Computed values

Within LAK with a full core hole on r2SCAN geometries, an O atom (neighbours In at 2.07 Å (which has 5 O), In at 2.14 Å (5 O), In at 2.16 Å (6 O)) in amorphous In2O3 (a-In2O3) (defect-free quenched configuration #7, spectral broadening 1 eV, measured ZnO peak used as the energy calibration standard) (remark: such values missed their lab check; a learned potential made the glass) is found to have a rising-edge energy at 0.25 Mb in the O K-edge absorption spectrum of 531.27 eV, an O K-edge absorption centroid position in the 528–548 eV window of 538.09 eV, a position of the 1st of 2 absorption peaks at the O K edge of 533.1 eV and a hν at the 2nd of 2 O K-edge absorption maxima of 543.1 eV.
a single Pt atom adsorbed on the Cu(111) surface at a biaxial tensile strain of 1.5% was studied in PBEsol (remark: the same calculation in r2SCAN+rVV10 missed its lab check on metal adatoms), where its ΔE_ads from the free atom (negative = exothermic) equals -4.947 eV.